Computed values

Compound & Space group & Method & Calculated E$_{g}$^dir [eV] \\
\hline
Ca2LaNbO6 & C2/m & DFT (PBEsol) & 3.221 \\